With LAK on r²SCAN geometries, we obtain for an O atom (bonded to 1 In, 1 Ga and 1 Zn at 1.80 to 2.07 Å) in InGaZnO4 (amorphous, quench rate = 270 K/ps) (defect-free, quenched sample 7) (remark: such values missed their lab check; a learned potential made the glass) an oxygen-17 quadrupolar coupling C_Q of 4.56 MHz. Calculations on an O atom (bonded to 1 In and 2 Ga; 2.10 Å from the defect) at an O vacancy holding two H (charge +2; as one H on metal and a hydroxyl; the missing O was bonded to 3 In; nearest metals In at 2.1 Å, In at 2.5 Å, Zn at 2.8 Å, In at 2.9 Å and Zn at 3.4 Å) in amorphous InGaZnO_x (In/Ga/Zn molar ratio 4/2/3) with r²SCAN (remark: such values missed their lab check; a learned potential made the glass) yield an oxygen-17 quadrupolar coupling C_Q of 4.07 MHz and an EFG tensor asymmetry of 0.20.